r²SCAN run on interstitially incorporated Mg in amorphous Ta75Si25, relaxed from the largest voids, mean over sites (remark: this method missed its lab check; a learned potential made the glass; other atoms move most in some hops; single hops understate the barrier to diffusion) finished: minimum single-hop barrier = 1.04 eV, solution energy at the easiest hop's saddle against bulk Mg = 3.52 eV
PBEsol on r2SCAN geometries run on interstitially incorporated Zn in amorphous TiSi, relaxed from the largest voids, mean over sites (remark: the same calculation in r2SCAN missed its lab check; a learned potential made the glass; single hops understate the barrier to diffusion) finished: minimum single-hop barrier = 0.96 eV, solution energy at the easiest hop's saddle against bulk Zn = 1.51 eV
r²SCAN run on interstitially incorporated Y in amorphous Ta4N, relaxed from the largest voids, mean over sites (remark: this method missed its lab check; a learned potential made the glass; single hops understate the barrier to diffusion) finished: minimum single-hop barrier = 2.78 eV, solution energy at the easiest hop's saddle against bulk Y = 4.09 eV
r²SCAN run on interstitially incorporated B in amorphous Ta75Si25, relaxed from the largest voids, mean over sites (remark: this method missed its lab check; a learned potential made the glass; single hops understate the barrier to diffusion) finished: minimum single-hop barrier = 1.44 eV, solution energy at the easiest hop's saddle against bulk B = 0.74 eV
PBEsol on r2SCAN geometries run on interstitially incorporated K in amorphous Ti38B25N37, relaxed from the largest voids, mean over sites (remark: the same calculation in r2SCAN missed its lab check; a learned potential made the glass; other atoms move most in some hops; single hops understate the barrier to diffusion) finished: minimum single-hop barrier = 2.43 eV, solution energy at the easiest hop's saddle against bulk K = 4.79 eV
PBEsol on r2SCAN geometries run on interstitially incorporated Li in amorphous Ir45Ta55, relaxed from the largest voids, mean over sites (remark: the same calculation in r2SCAN missed its lab check; a learned potential made the glass; some hops end in hardly any well; single hops understate the barrier to diffusion) finished: minimum single-hop barrier = 1.37 eV
r²SCAN run on interstitially incorporated La in amorphous TiB2, relaxed from the largest voids, mean over sites (remark: this method missed its lab check; a learned potential made the glass; other atoms move most in some hops; single hops understate the barrier to diffusion) finished: minimum single-hop barrier = 3.34 eV, solution energy at the easiest hop's saddle against bulk La = 4.30 eV
PBEsol on r2SCAN geometries run on interstitially incorporated Si in amorphous Ru50Ti50, relaxed from the largest voids, mean over sites (remark: the same calculation in r2SCAN missed its lab check; a learned potential made the glass; the glass settled further at some sites; some hops end in hardly any well; single hops understate the barrier to diffusion) finished: minimum single-hop barrier = 0.96 eV
PBEsol on r2SCAN geometries run on an extra Pt atom in amorphous WSi2, relaxed from the largest voids, mean over sites (remark: the same calculation in r2SCAN missed its lab check; a learned potential made the glass; single hops understate the barrier to diffusion) finished: minimum single-hop barrier = 1.13 eV, solution energy at the easiest hop's saddle against bulk Pt = -0.36 eV
RPBE on r2SCAN geometries run on an extra Hf atom in amorphous TiSi, relaxed from the largest voids, mean over sites (remark: the same calculation in r2SCAN missed its lab check; a learned potential made the glass; single hops understate the barrier to diffusion) finished: minimum single-hop barrier = 1.90 eV, solution energy at the easiest hop's saddle against bulk Hf = 1.72 eV
PBEsol on r2SCAN geometries run on interstitially incorporated Bi in amorphous Ru50Ta50, relaxed from the largest voids, mean over sites (remark: the same calculation in r2SCAN missed its lab check; a learned potential made the glass; some hops don't start from their lowest state; single hops understate the barrier to diffusion) finished: minimum single-hop barrier = 1.00 eV
PBEsol on r2SCAN geometries run on interstitially incorporated Ta in amorphous W36Si14N50, relaxed from the largest voids, mean over sites (remark: the same calculation in r2SCAN missed its lab check; a learned potential made the glass; other atoms move most in some hops; the glass settled further at some sites; single hops understate the barrier to diffusion) finished: minimum single-hop barrier = 1.87 eV, solution energy at the easiest hop's saddle against bulk Ta = 0.26 eV